Simulation summary

| crystal | symmetry | system | theory | remark | top zone-centre optical mode [1/cm] |
|---|---|---|---|---|---|
| AlInSbBi | Pmm2 | -1.6% biaxial strain in the (010) plane | r2SCAN meta-GGA | without LO-TO splitting | 303 |
| InMgF3 | Pm-3m, cubic | - | DFT (PBEsol) | without LO-TO splitting | 401 |
| BaCa4O5 | C2/m, monoclinic | - | DFT (PBEsol) | without LO-TO splitting | 470 |
| RhIn2 | Fm-3m, cubic | - | r2SCAN meta-GGA | without LO-TO splitting | 164 |
| Hf2MnRh | P4/mmm, tetragonal | - | HSE06 hybrid DFT | without LO-TO splitting | 255 |
| Zr3CoNi2Si3 | P-62m | - | DFT (PBEsol) | without LO-TO splitting | 334 |
| ZnTiO3 | P-1 | - | DFT (PBEsol) | without LO-TO splitting | 840 |
| Mg2Zn3O5 | I-4m2, tetragonal | at 1.5 GPa | DFT (PBEsol) | without LO-TO splitting | 618 |